gaseous ScCl2(SMe) (name: dichloro(methanethiolato)scandium) was studied in ωB97X-D3(BJ), where its min. Sc-Cl distance (centre to ligand) equals 2.278 angstrom, its center-to-ligand d_max(Sc–Cl) equals 2.291 angstrom, its Sc–S distance equals 2.335 angstrom, its angle Cl-Sc-Cl equals 124 degrees, its min ∠Cl-Sc-S equals 116 degrees and its largest Cl–Sc–S bond angle equals 120 degrees. gaseous ScCl2(NEtMe)⁺ (doublet, rearranged, cation of: dichloro(ethylmethylamido)scandium) was studied in ωB97X-D3(BJ), where its shortest Sc–Cl distance equals 2.234 angstrom and its Sc–N distance equals 2.175 angstrom. gaseous ScCl3(OMe2)⁻ (doublet, anion of: trichloro(dimethyl ether)scandium) was studied in ωB97X-D3(BJ), where its min. Sc-Cl distance (centre to ligand) equals 2.421 angstrom, its center-to-ligand d_max(Sc–Cl) equals 2.467 angstrom, its Sc–O distance equals 2.343 angstrom, its smallest angle between two Sc–Cl bonds at the same Sc atom equals 112 degrees, its maximum Cl-Sc-Cl angle equals 129 degrees and its min ∠Cl-Sc-O equals 83 degrees. gaseous ScCl3(OH2)⁻ (doublet, anion of: aquatrichloroscandium) was studied in ωB97X-D3(BJ), where its min. Sc-Cl distance (centre to ligand) equals 2.405 angstrom, its center-to-ligand d_max(Sc–Cl) equals 2.473 angstrom, its Sc–O distance equals 2.400 angstrom, its smallest angle between two Sc–Cl bonds at the same Sc atom equals 114 degrees, its maximum Cl-Sc-Cl angle equals 126 degrees and its min ∠Cl-Sc-O equals 77 degrees.